Within r²SCAN, triclinic BaSrGdBiO₆ in P-1 is found to have a volume per atom of 15.7 Å³ per atom. A Bᵢ center in trigonal Co₂AlSi₂ in P-3m1 was studied in r²SCAN (remark: with one Al atom pushed out of its site), where its relaxation volume of one B interstitial equals 0.0 Å³.